RbCu2I3 (0 0 1) (space group Pnma), 16.6 Å thick by HSE12s => electron affinity 2.52 eV
Ga2AlSb3 (space group Pmm2) by r2SCAN meta-GGA => lattice constant a 4.352 Å, cell parameter along the b axis 13.06 Å, cell parameter along the c axis 6.134 Å
half-Heusler ZrNiGe (space group F-43m), (110) surface, 10.3 Å film by GGA-PBEsol => work function φ 3.93 eV
In2GaAl3As6 (space group P1), Si substituting for Ga, 1 out of 4 by PET-MAD-S 1.6 (machine-learned potential) => substitution energy 0.82 eV
CaYTeSe (11-20) (space group R3m), 8.4 Å thick by r2SCAN meta-GGA => mean density of states in a window of roughly ±0.2 eV centred on E_F 0.592 states/eV per atom
Ta2NbC3 (space group P-3m1), (10-10) surface, 5.4 Å film by r2SCAN meta-GGA => E_surf 3.32 J/m2
zirconium vanadate (space group Pa-3), La substituting for Zr, 1 out of 4 by MS0 => total spin magnetic moment of the cell 1 μ_B, maximum local spin moment 0.053 μ_B
Au3Ag2 (1 1 0) (space group I4/mmm), 6.1 Å thick by GGA-PBEsol => E_surf 1.19 J/m2
Co6BSn2 (space group Fm-3m), (111) surface, 4.3 Å film by SevenNet-0 (machine-learned potential) => E_surf 1.34 J/m2
SrAgAl2Si (space group Imm2), (010) surface, 6.6 Å film by HSE06 hybrid DFT => mean density of states in a window of roughly ±0.2 eV centred on E_F 0.312 states/eV per atom
trirutile-type nickel antimonate (1 0 0), 7.0 Å thick by GGA-PBEsol => ionisation energy 6.72 eV
MnGaGe (space group P4/nmm), Zn substituting for Ge, 1 out of 8 by PBEsol+DMFT => largest long-lived d-shell local moment in the paramagnetic state 2.006 μ_B, largest equal-time local magnetic moment of any d shell 2.623 μ_B
In6AsSb5 (space group P4mm), neutral missing Sb atom (site 1 of 5), calculated in a cell of 24 atoms by GGA-PBEsol => avg. 1NN radial relaxation around the defect (+ outward, − inward) -0.104 Å, largest host-atom relaxation distance 0.299 Å
Ba2Ir2BGe2 (space group C2/m), (010) surface, 10.7 Å film by PET-OMAD-S (machine-learned potential) => E_surf 1.14 J/m2
Al6N5As (space group P31m) by r2SCAN meta-GGA (remark: doubtful) => m_h* (harmonic average over directions) 1.709 m₀
Nb2RhAl3 (10-10) (space group P63/mmc), 9.0 Å thick by PBEsol+DMFT => largest long-lived d-shell local moment in the paramagnetic state 0.148 μ_B, largest equal-time local magnetic moment of any d shell 1.771 μ_B, mass enhancement m*/m 1.103
MgLa2Sn9 (space group P4/mmm), neutral Mg-on-Sn antisite defect (site 2 of 4), calculated in a cell of 24 atoms by HSE06 hybrid DFT => mean density of states in a window of roughly ±0.4 eV centred on E_F 0.444 states/eV per atom
RuCo4Ni (0 1 0) (space group Amm2), 3.8 Å thick by HSE06 hybrid DFT => net magnetic moment μ 1.86 μB per atom
Ca3W2N6, (101)-oriented slab, ~8 Å thick, indexed on the ordered crystal's axes, outermost N replaced by As by optB88-vdW => computed E_g 0.66 eV
Ta2Pd4Au3 (1 0 0) (space group C2/m), 8.4 Å thick by r2SCAN meta-GGA => mean density of states in a window of roughly ±0.2 eV centred on E_F 0.471 states/eV per atom
CsBe2I5 (space group C2), Te substituting for I (site 1 of 3), 1 out of 20 by GGA-PBEsol => substitution energy 2.09 eV
Sr4CaAl9 (space group R-3m), Ga substituting for Al (site 1 of 3), 11.1% Ga by v2-sregTM => mean density of states in a window of roughly ±0.4 eV centred on E_F 0.453 states/eV per atom
NaGaO2 (space group Pna21), (010) surface, 7.2 Å film by PBEsol+D3 (remark: doubtful: it includes the strain energy of another functional's geometry) => E_surf 1.40 J/m2
Rb4HfTe4 (1 1 0) (space group I-42m), 20.9 Å thick by PET-MAD-S 1.6 (machine-learned potential) => E_surf 0.24 J/m2